According to LAK ΔSCF on r²SCAN geometries, an In atom (neighbours O at 2.14, 2.17, 2.20, 2.23, 2.23 and 2.26 Å; nearest metal Zn at 2.98 Å) in amorphous mixed oxide of indium, gallium and zinc in the atomic proportions 2:1:3 (pristine structure from quench run 3) (remark: not checked against measurements; a learned potential made the glass) has an EB(In 3d) − ⟨EB(In 3d, defect-free film)⟩ of -0.06 eV.
At the LAK ΔSCF on r²SCAN geometries level, an In atom (neighbours O at 2.07, 2.13, 2.13, 2.14 and 2.27 Å; nearest metal Ga at 3.04 Å) in amorphous oxide of In and Ga in the atomic ratio 1:2 (pristine structure from quench run 7) (remark: not checked against measurements; a learned potential made the glass) shows an EB(In 3d) − ⟨EB(In 3d, defect-free film)⟩ of -0.10 eV.
According to HSE06 ΔSCF on r²SCAN geometries, an In atom (neighbours O at 2.09, 2.13, 2.13, 2.16, 2.41 and 2.62 Å; nearest metal In at 3.06 Å; 2.49 Å from the defect) at an O vacancy (charge +2; the missing O was bonded to 4 In; nearest metals In at 2.3 Å, In at 2.5 Å, In at 2.5 Å, In at 2.7 Å and In at 3.7 Å) in amorphous In₂O₃ (remark: not checked against measurements; a learned potential made the glass; without the cell's charged background, about 0.2 eV higher per unit of positive charge) has an EB(In 3d) − ⟨EB(In 3d, defect-free film)⟩ of 0.40 eV.
At the r²SCAN ΔSCF level, a bismuth–indium defect pair (Bi_{Si}–In_{Si}) in silicon (charge 0, atom: In with 3 Si at 2.49 Å and 1 Bi at 2.79 Å, part of the defect) (remark: such values missed their lab check, which had only other elements; one k-point can split like atoms by about 0.3 eV) shows an In 3d binding energy minus that of indium substituting for silicon in charge state -1 of 0.64 eV, an initial-state term of ΔEB(In 3d) (reference: In on the Si site, defect charge -1) of 0.62 eV and a final-state contribution to the In 3d core-level shift relative to In on the Si site in charge state -1 of 0.02 eV.